reaction N2H4* → 2 NH2* on Ru(10-15) precovered with 2.2 tmm per nm², 1.35 nm² cell, tmm: trimethylenemethane | harmonic transition-state theory on optB88-vdW//rev-vdW-DF2 (remark: the same calculation in rev-vdW-DF2 missed its lab check on clean surfaces' barriers; the layer has a lower arrangement that the search missed; counts from the reactant's rearranged layer; the search may have missed a lower arrangement of the layer; any barrier to entering the layer is left out) | log10 of the unblocked reaction probability per gas-surface encounter at 300 °C (no blocking by the layer): 0.0